{"formula": "CrV(BO₃)₂", "sg": "R3̄, no. 148", "xc": "GGA-PBE", "volume [Å³ per atom]": 9.0}
{"formula": "silver manganese chloride (AgMnCl₃)", "sg": "P6₃22, no. 182", "xc": "r2SCAN+rVV10", "volume [Å³ per atom]": 22.6}